| compound | space group | case | functional | remark | surface energy γ [J/m2] |
|---|---|---|---|---|---|
| zinc-blende BN | - | (110) surface plane, 12.8 Å thick | PET-OMat-S (machine-learned potential) | - | 2.79 |
| tetragonal MgMnGe | P4/nmm | (001) surface plane, 19.3 Å thick | PBE+D2 | doubtful: it includes the strain energy of another functional's geometry | 1.15 |
| tetragonal ordered Sr0.5Ca0.5 | P4/mmm | (110) surface plane, 8.6 Å thick | PET-OMAD-S+D3(BJ) (machine-learned potential) | - | 0.51 |
| trigonal YCuOTe | P3m1 | (11-20) surface plane, 8.0 Å thick | MACE-MPA-0 (machine-learned potential) | - | -0.02 |
| orthorhombic ZnGeN2 | - | (010) surface plane, 13.0 Å thick | GGA-PBE | - | 1.55 |
| tetragonal HfSiSe | P4/nmm | (100) surface plane, 7.1 Å thick | CHGNet 0.3.0+D3(BJ) (machine-learned potential) | - | 1.41 |
| cubic PtInAl | F-43m | (110) surface plane, 6.6 Å thick | PET-MAD-S 1.6 (machine-learned potential) | - | 1.15 |
| tetragonal Ca2Au2Pb | P4/mbm | (100) surface plane, 7.9 Å thick | GGA-PBEsol | - | 0.90 |
| orthorhombic ordered PdGe0.5Si0.5 | Pmn21 | (100) surface plane, 6.9 Å thick | GGA-PBEsol | doubtful: it includes the strain energy of another functional's geometry | 1.45 |
| tetragonal CdZn2Te3 | I-4m2 | (100) surface plane, 11.0 Å thick | GGA-PBE | doubtful: it includes the strain energy of another functional's geometry | 0.22 |
| Sc2InAlN4 | P3m1 | (11-20) surface, 3.5 Å film | PET-OMAD-S+D3(BJ) (machine-learned potential) | - | 1.77 |
| hexagonal Mn3Pt | P63/mmc | (0001) surface plane, 7.9 Å thick | GGA-PBE | doubtful: it includes the strain energy of another functional's geometry | 2.46 |
| Cu3Al | Pmmn | (100) surface, 4.2 Å film | PET-OMat-S (machine-learned potential) | - | 1.34 |
| monoclinic ordered Ga0.75Al0.25N | Cm | (010) surface plane, 4.8 Å thick | GGA-PBE | - | 1.86 |
| orthorhombic NbW2 | Fmmm | (010) surface plane, 11.4 Å thick | LDA | doubtful: it includes the strain energy of another functional's geometry | 3.36 |
| cubic Hf2ReZn | Fm-3m | (110) surface plane, 9.2 Å thick | PET-OMAD-S (machine-learned potential) | - | 1.96 |
| SnSiO4 | Pmn21 | (100) surface, 4.5 Å film | PBE+D3(BJ) | doubtful: it includes the strain energy of another functional's geometry | 1.78 |
| trigonal Ga2AlAs2Sb | P3m1 | (11-20) surface plane, 8.2 Å thick | GGA-PBEsol | - | 0.61 |
| orthorhombic ZrGeO4 | Cmmm | (100) surface plane, 9.8 Å thick | GGA-PBE | doubtful: it includes the strain energy of another functional's geometry | 0.86 |
| rhombohedral ordered ZnS0.6Se0.4 | R3m | (11-20) surface plane, 7.7 Å thick | r2SCAN+D3(BJ)-ATM | doubtful: it includes the strain energy of another functional's geometry | 0.56 |
| tetragonal ordered SrZr0.5Ti0.5O3 | I4/m | (100) surface plane, 8.4 Å thick | PET-MAD-S 1.6+D3(BJ) (machine-learned potential) | - | 1.47 |
| orthorhombic AuIn4 | Ccce | (001) surface plane, 12.8 Å thick | MACE-MPA-0 (machine-learned potential) | - | 0.51 |
| rhombohedral ScAlO3 | R3c | (11-20) surface plane, 5.1 Å thick | GGA-PBE | - | 1.32 |
| rhombohedral Ga2CS | R3m | (11-20) surface plane, 8.8 Å thick | GGA-PBE | - | 0.97 |